formula, space group, method, shortest anomalous-dispersion wavelength λ_min of a waveguide [nm]
MgTeO4, P2/c, "MPB, on r²SCAN with the gap of HSE06", 638